{"formula": "gaseous TeH(SH)⁻", "case": "doublet, anion of: hydrido(sulfanyl)tellurium", "xc": "ωB97X-D3(BJ)", "Te(center)–H(ligand) distance [angstrom]": 1.652, "Te–S interatomic distance [angstrom]": 2.932, "∠H–Te–S [°]": 87}
{"formula": "gaseous TeH(tBu)", "case": "name: (tert-butyl)hydridotellurium", "xc": "ωB97X-D3(BJ)", "Te(center)–H(ligand) distance [angstrom]": 1.654, "Te(center)–C(ligand) distance [angstrom]": 2.158, "∠C–Te–H [°]": 94}
{"formula": "gaseous TeH(iPr)", "case": "name: hydrido(isopropyl)tellurium", "xc": "ωB97X-D3(BJ)", "Te(center)–H(ligand) distance [angstrom]": 1.652, "Te(center)–C(ligand) distance [angstrom]": 2.148, "∠C–Te–H [°]": 94}
{"formula": "gaseous TeH(NCO)", "xc": "PBE0-D3(BJ)", "Te-H bond length (central atom to ligand) [angstrom]": 1.657, "Te-N bond length (central atom to ligand) [angstrom]": 2.007, "IAO atomic charge at the Te centre [e]": 0.43, "q_Bader(Te), central atom [e]": 0.79}